hexagonal Li3Sb [#194] / PBE+D3(BJ) / direction-averaged hole mass m_h (harmonic mean) 0.428 m_0
Al1 As2 Ga2 Sb1 [#119] / rSCAN / direction-averaged hole mass m_h (harmonic mean) 0.127 m_0
O3 Y2 [#164], lattice fixed to that of La2O3 / DFT (PBEsol) (remark: doubtful) / direction-averaged hole mass m_h (harmonic mean) 1.019 m_0
B1 Ga1 N1 P1 [#156] / AM05 / direction-averaged hole mass m_h (harmonic mean) 0.395 m_0
wurtzite BP / PBE+D3 / direction-averaged hole mass m_h (harmonic mean) 0.369 m_0
LiBaAs [P-6m2], at 1 GPa / DFT (LDA) / direction-averaged hole mass m_h (harmonic mean) 0.129 m_0
InGaAl2N4 [I-4] / DFT (PBEsol) (remark: doubtful) / direction-averaged hole mass m_h (harmonic mean) 0.507 m_0
Al1 H3 [#167], 5 GPa / DFT (PBEsol) / direction-averaged hole mass m_h (harmonic mean) 0.915 m_0 / G_VRH 58.04 GPa / aggregate Young's modulus Y (VRH) 132.5 GPa / C11 126.8 GPa / C12 9.13 GPa